According to r²SCAN, hexagonal Zr₆CoSb₂ [P6̄2m, No. 189] has a volume of 21.2 Å³/atom.